At the DFT (r2SCAN) level, polar orthorhombic (Pca21) HfO2 with Se on 1.56% of the anion sites (stress-free, Hf32O63Se cell) (remark: not checked against measurements) shows a lattice parameter a of 5.269 Å, a lattice constant b of 5.056 Å and a c lattice parameter of 5.072 Å.
According to ωB97M-V//ωB97X-D3(BJ), the gas-phase dissociation SbCl3(PMe3)⁺ (in loosely held pieces) → SbCl2(PMe3) + Cl⁺ (remark: not checked against measurements) has a ΔE of dissociation at 0 K of 8.55 eV.
At the DFT (r2SCAN) level, an In atom (bonded to 4 O at 2.08 to 2.12 Å) in amorphous indium gallium zinc oxide with an atomic ratio of In:Ga:Zn = 2:1:3 (pristine, quenched model 5) (remark: such values missed their lab check, which had only other elements; a learned potential made the glass) shows a ¹¹⁵In nuclear quadrupole coupling constant (C_Q) of 193 MHz and an EFG asymmetry parameter η of 0.64.
At the DFT (r2SCAN) level, Y- and V-codoped o-HfO2 (Pca2₁), Y at 9.38% and V at 9.38% of the cation sublattice (no applied stress, one SQS realization with cell contents Hf26Y3V3O64) (remark: not checked against measurements; the polar phase is strongly distorted; the cell is held, and may deform if free) shows an ε∞ (mean) of 4.88.
At the r²SCAN with half a core hole level, the mean spectrum of 8 random O atoms in a-InGaZnO4 (cooling rate 270 K/ps) (quenched, defect-free, sample ID 8, 1 eV broadening applied, energy calibrant: measured ZnO peak) (remark: such values missed their lab check; a learned potential made the glass) shows a photon energy at which the O K-edge absorption cross section first reaches 0.25 Mb of 531.61 eV, an E_centroid (O K-edge XAS, 528–548 eV) of 538.54 eV, an O K-edge XAS peak position (1st of 2 peaks) of 534.4 eV and an O K-edge NEXAFS peak energy (2nd peak out of 2) of 537.8 eV.
At the r²SCAN+rVV10 level, the reaction Hf-O + CH3OH → Hf-OCH3 + H-O of one molecule with one Hf-O bond in amorphous HfSiO4 (at one 2 Å bond picked for a low transition state, with the attacked Hf bonded to 6 O, and the leaving O to 1 Si and 1 Hf at an angle of 164° to the bond) (remark: not checked against measurements; a learned potential made the glass; other bonds change too; the search is unsure in glasses with a metal) shows a ΔE(free molecule + empty glass → pre-reaction complex) of -1.06 eV.
At the LDA on r²SCAN+rVV10 geometries level, an unsupported (0001) nanosheet of 7 cation layers taken from the wurtzite polymorph of AlN (P6_3mc) (p(2×2), +P face capped with 3 OH⁻ and −P face with 3 H⁺, 1 Sc on Al sites per 33 Å², dopants in the top cation layer of the +P face) (remark: not checked against measurements; includes a lasting rearrangement of the host) shows a solution energy (taking up rock-salt ScN and giving off wurtzite AlN) of -0.246 eV per Sc.
At the optB88-vdW//rev-vdW-DF2 level, cyclo[CH2CH2CH2CHCHCH] adsorbed on Si/Ti-terminated C54-TiSi2(131) (axes a < b < c) (remark: the same calculation in rev-vdW-DF2 missed its lab check) shows an energy of formation from CH4(g) and H2(g) of 4.34 eV.
At the HSE06-D3//r²SCAN+rVV10 level, Si2H6 adsorbed on an amorphous HfO2 surface carrying 6.7 F per nm² (molecular adsorption, coverage 0.84 nm⁻²) (remark: not checked against measurements; one small patch, and a learned potential made the glass; the surface is metastable, as it has a lower form) shows a binding energy to the surface (negative if bound) of -0.77 eV.
According to PBEsol ΔSCF on r²SCAN+rVV10 geometries, an O atom (in C10H14CuO4; bonded to C, and to Cu of the surface; one of 2 alike) of the adsorbed product of the step Cu(acac)2 → Cu(acac)* + acac* on clean Cu(111) surface (surface coverage 1.14 nm⁻²) (remark: not checked against measurements; the product may have lower forms) has an O 1s BE shift from O with 2 bonded H neighbors in H2O vapor (WF of the adsorbate-free surface added) of -4.04 eV.
At the r²SCAN+rVV10 level, the reaction Cu* + Cl* + 2 CNCH3(g) → Cu vacancy + CuCl(CNCH3)2(g) at a top Cu atom (originally bonded to 3 Cl) on CuCl surface with (110) orientation (1.60 nm² supercell) (remark: not checked against measurements; the whole slab distorted, so it may not be the real surface) shows an overall reaction energy per removed atom of -0.44 eV.
At the RPBE//rev-vdW-DF2 level, the reaction Al(CH3CH(CH2)CH3)2(acac)* → Al(CH3CH(CH2)CH3)2* + acac* on Al/Ru-terminated RuAl(110) (acac: acetylacetonate) (remark: the barrier may be too low, as DFT didn't follow the whole path; DFT didn't follow the whole path; the reactant is unbound in this method, so this means little) shows an activation energy (Ea) relative to the adsorbed reactant state of 0.92 eV.
According to binary-encounter-Bethe (BEB) theory on G0W0 levels//ωB97X-D3(BJ), gaseous SnF2I (name: difluoroiodotin) (remark: not checked against measurements) has an electron energy at the ionization cross section maximum of 72 eV.
According to hybrid DFT (HSE06), Mo at the Ti position in tetragonal strontium titanate (charge 0, spin 1, about C4h symmetry, nucleus: Ti with 6 O at 1.93 to 2.00 Å, 3.93 Å from the atom with the most spin, mean of 4 alike) (remark: some of the distortion may be the host's own) has a Voronoi atomic spin population ρ of 0.030 electrons and a d contribution to the site's PAW-sphere spin magnetisation of 0.030 electrons.
At the binary-encounter-Bethe (BEB) theory on G0W0 levels//ωB97X-D3(BJ) level, gaseous Ti(OMe)4(AsH3) (name: (arsine)tetramethoxotitanium) (remark: not checked against measurements) shows a total electron-impact ionization cross section at 70 eV of 29.0 Å², a total electron-impact ionization cross section at 100 eV of 28.5 Å², a total electron-impact ionization cross section at 200 eV of 23.0 Å², a total electron-impact ionization cross section at 500 eV of 13.7 Å² and a total electron-impact ionization cross section at 1000 eV of 8.37 Å².
According to DFT (r2SCAN), Pb on Al's site in MgAl2O4 spinel in Fd-3m has a minimum Pb–O interatomic distance in charge state +1 of 2.11 Å and an off-centre displacement of the Pb atom at charge +1 of 0.00 Å.
At the harmonic transition-state theory on rev-vdW-DF2 level, the decomposition of surface-bound CH3C(CH3)OH to surface-bound CH3C(CH2)OH and hydrogen adatom on W(110) (remark: this method missed its lab check on barriers) shows a log10 kf(200 °C) in s⁻¹ of 9.7, a log10 kf(300 °C) in s⁻¹ of 10.3, a log10 kf(400 °C) in s⁻¹ of 10.7 and a log10 of the backward rate constant in site⁻¹ s⁻¹ at 300 °C and unit coverages of 1.4.
At the LAK on r²SCAN geometries level, a Zn atom (bonded to 6 O; to 4 O without the defect; 3.80 Å from the defect) at interstitial H (charge -1; as a hydroxyl; nearest metals Zn at 2.3 Å, In at 2.4 Å, Zn at 2.5 Å, Zn at 2.6 Å and In at 3.1 Å) in a-InZnO (In:Zn = 1:2) (remark: such values missed their lab check; a learned potential made the glass; it may ionize in a larger cell; metals trap two of the electrons, and in HSE06 such forms are almost never as stable as charge +1; includes a lasting rearrangement of the glass) shows a ⁶⁷Zn quadrupolar coupling constant C_Q of -16.1 MHz.
At the PBEsol + defect scattering theory level, one excess Al atom in cubic AlPt in #198 (Pt-site kick-out, with the displaced Pt kept in the cell) (remark: not checked against measurements; only the initial slope, as a whole at.% may add far less; may not be converged with the cell's size; a host atom left its site as it relaxed) shows a Δρ0/c in the dilute limit of 66.3 μΩ cm per at.%.
According to DFT (r2SCAN), an O atom (bonded to 3 Ga and 1 Zn at 1.85 to 2.20 Å) in amorphous In-Ga-Zn oxide (In:Ga:Zn = 1:4:1) (defect-free, quenched sample 5) (remark: such values missed their lab check; a learned potential made the glass) has a ¹⁷O QCC (C_Q) of 3.92 MHz and an EFG asymmetry parameter η of 0.56.
According to PBEsol on HSE06 geometries, a vacancy–La defect pair (v(O)–La(Hf)) in HfZrO4 (HZO) in #7 (polar orthorhombic phase, Hf and Zr in alternate (001) planes, charge -2, spin 1/2, on the O site with 2 Hf and 1 Zr at a mean 2.11 Å, about C1 symmetry, nucleus: O with 2 Hf at 2.12 to 2.23 Å and 2 Zr at 2.17 to 2.19 Å, 2.19 Å from the atom with the most spin) has a Fermi contact hyperfine coupling a_iso of ¹⁷O of -2.65 MHz, an electron–nuclear dipolar coupling constant T for ¹⁷O (A∥ = A_iso + 2T) of -3.77 MHz, a quadrupolar coupling constant χ of oxygen-17 of 0.94 MHz and a Voronoi atomic spin population ρ of 0.048 electrons.
At the r²SCAN ΔSCF level, Co on Al's site in rhombohedral LaAlO3 in R-3c (charge 0, atom: Al with 6 O at 1.89 to 1.91 Å, 3.8 Å from the defect) (remark: such values missed their lab check, which had only other elements) shows an Al 2p BE shift vs. pristine crystal of 0.03 eV, an Al 2p BE shift due to initial-state effects, relative to the perfect lattice of 0.06 eV and a ΔEB(Al 2p) due to final-state effects (vs. the pristine host) of -0.03 eV.
At the r²SCAN+rVV10 level, H-terminated 4H-SiC(000-1) (one H per top C) with 3.1 H per nm² replaced by Br (0.98 nm² supercell) (remark: on the hexagonally stacked one of this polytype's two terraces) shows a number of back bonds broken in the simulation cell of 0.
At the DFT-PBEsol level, Si at the Zr position in m-zirconia (charge q = 0, with off-site relaxation of Si) shows a 4th shortest Si···O contact distance among O atoms adjacent to Si or to its initial position of 1.73 Å, a k_stretch(Si–O) for the 4th closest O to Si among those adjacent to it or to its initial site of 10.8 eV/Å², a 5th shortest Si···O contact distance among O atoms adjacent to Si or to its initial position of 2.69 Å, a k_stretch(Si–O) for the 5th closest O to Si among those adjacent to it or to its initial site of -2.9 eV/Å², a 6th shortest Si···O contact distance among O atoms adjacent to Si or to its initial position of 2.80 Å and a k_stretch(Si–O) for the 6th closest O to Si among those adjacent to it or to its initial site of -2.6 eV/Å².